First-principles data

## SiO₂, silicon recoil atom, α-quartz prototype, PKA CN = 4 (O), N = 180 atoms, T = 0 K, v0 along [-0.41 0.18 0.24 -1], 51° to a PKA→neighbor bond, impact parameter b = 1.2 Å for O 1.1 Å downrange, E_PKA = 39.1 eV, single run
r²SCAN molecular dynamics results
number of vacant O sites left: 0.00
number of vacant Si sites left: 1
number of atoms left out of place (interstitial, shifted or on another element's site): 9
number of atoms that took a like atom's site: 0.00
final distance of the struck atom from its site: 6.4 Å